Computed values

ScLiS₂ (R3̄m) by r2SCAN meta-GGA (remark: without LO-TO splitting) → maximum zone-center phonon frequency (no LO-TO splitting) 598 1/cm
ordered Hg₀.₅Zn₀.₅SnS₂ (C2/m) by r2SCAN meta-GGA → lowest zone-centre optic mode frequency (negative when imaginary) -76.35 1/cm
Ni₂CuAl₃ (Cmmm), at 5 GPa by r2SCAN meta-GGA → unit-cell parameter a 4.032 angstrom, length of lattice vector b 12.11 angstrom, length of lattice vector c 2.886 angstrom, density 6.175 g cm⁻³, mean nearest-neighbour distance 2.458 angstrom, minimum first-shell coordination distance d_min of Al 2.450 angstrom
LuZrPd₂Sb₂ (P3̄m1) by MACE-MPA-0 (machine-learned potential) (remark: without LO-TO splitting) → maximum zone-center phonon frequency (no LO-TO splitting) 190 1/cm
ordered Mg₀.₂Cd₀.₈S₀.₄Se₀.₆ (Imm2), +3% biaxial strain in the (001) plane by DFT (PBEsol) → atomic volume 26.6 Å³ per atom
PtAg₃ (Pm3̄m), +2% biaxial strain in the (111) plane, other dimensions held by HSE06 hybrid DFT → calculated band gap 0.00 eV
β-gallium oxide (C2/m) by r2SCAN meta-GGA → minimum nearest-neighbour distance for Ga 1.834 angstrom
HfTaSi (P4/nmm) by WC → electronic DOS in a window of about ±0.4 eV centered on the Fermi energy 0.434 states/eV per atom
BaIrNiGa (R3m) by DFT (PBEsol) → electronic DOS in a window of about ±0.2 eV centered on the Fermi energy 0.775 states/eV per atom, average vF 2.376 10⁵ m/s, GH 20.83 GPa, E_Hill 57.20 GPa, elastic stiffness constant C11 154.7 GPa, elastic stiffness constant C12 74.99 GPa
Co₂CrS₄ (P4̄2m) by r²SCAN+rVV10 (remark: doubtful) → density 3.646 g cm⁻³, mean nearest-neighbour distance 2.165 angstrom, unit-cell parameter a 5.154 angstrom, length of lattice vector c 5.110 angstrom, mean Co–neighbor distance (4 nearest neighbors) 2.206 angstrom
BeCd2ZnSe4 (R3m) by DFT (PBEsol) → elastic stiffness constant C13 40.82 GPa, elastic stiffness constant C33 119.0 GPa, elastic stiffness constant C44 17.72 GPa, Poisson's ratio (Hill) 0.340, longitudinal wave speed cL in a polycrystal 3.997 km/s, transverse sound velocity vt of the polycrystalline aggregate 1.967 km/s
MgRh5 (R32) by mBEEF → calculated band gap 0.00 eV